First-principles data

Q: What does HISS+SOC give for the (10-10) surface of GaNiPtSc (P6_3mc, #186) (3.6 Å thick layer) (remark: doubtful)?
A: The density of states within about 0.2 eV of the Fermi level is 0.448 states/eV per atom.